First-principles data

Task: estimate the r²SCAN+rVV10 on rescaled r²SCAN geometries result for interstitial Cl in Ni2Si in Pnma (under 1 bar each of HCl and H2, if no compound forms) (remark: not checked against measurements; the small cell strains the interstitial, raising its energy).
Answer: base-10 logarithm of the solid solubility of chlorine at 100 °C in atoms per matrix atom -98.8, base-10 logarithm of the solid solubility of chlorine at 400 °C in atoms per matrix atom -57.3 and base-10 logarithm of the solid solubility of chlorine at 800 °C in atoms per matrix atom -37.9

Task: estimate the r²SCAN result for the Cl(i) defect in WC (tungsten carbide) in P-6m2 (Cl on the C site with the host atom pushed off it, p(Cl2) = 1 bar, assuming no compound formation) (remark: not checked against measurements; the small cell strains the interstitial, raising its energy).
Answer: base-10 logarithm of the solid solubility of chlorine at 100 °C in atoms per matrix atom -120.9, base-10 logarithm of the solid solubility of chlorine at 400 °C in atoms per matrix atom -69.1 and base-10 logarithm of the solid solubility of chlorine at 800 °C in atoms per matrix atom -45.0

Task: estimate the r²SCAN result for the Cl(i) defect in AlTa2C in P63/mmc (at 1 bar Cl2, assuming no compound formation) (remark: not checked against measurements).
Answer: base-10 logarithm of the solid solubility of chlorine at 100 °C in atoms per matrix atom -34.7, base-10 logarithm of the solid solubility of chlorine at 400 °C in atoms per matrix atom -21.6 and base-10 logarithm of the solid solubility of chlorine at 800 °C in atoms per matrix atom -15.4

Task: estimate the r²SCAN+rVV10 on rescaled r²SCAN geometries result for the Cl(i) defect in NbB2 (niobium diboride) in P6/mmm (at 1 bar Cl2, assuming no compound formation) (remark: not checked against measurements; the real crystal is probably full of vacancies, unlike this ideal one; the small cell strains the interstitial, raising its energy).
Answer: base-10 logarithm of the solid solubility of chlorine at 100 °C in atoms per matrix atom -156.0, base-10 logarithm of the solid solubility of chlorine at 400 °C in atoms per matrix atom -88.8 and base-10 logarithm of the solid solubility of chlorine at 800 °C in atoms per matrix atom -57.5

Q: What does RPBE on rescaled r²SCAN geometries give for the Cl(i) defect in MoN (molybdenum mononitride) in Pnma (host N forced off its site and replaced there by Cl, exposed to 1 bar HCl + 1 bar H2, compound formation suppressed) (remark: not checked against measurements; the defect's cell may have distorted, which slightly raises its energy; the small cell strains the interstitial, raising its energy)?
A: The base-10 logarithm of the solid solubility of chlorine at 100 °C in atoms per matrix atom is -98.9, the base-10 logarithm of the solid solubility of chlorine at 400 °C in atoms per matrix atom is -57.3 and the base-10 logarithm of the solid solubility of chlorine at 800 °C in atoms per matrix atom is -37.8.